Within GGA-PBEsol, Mg2Hg4Se3S3 (P1) is found to have a cell volume per atom of 26.0 Å^3/atom.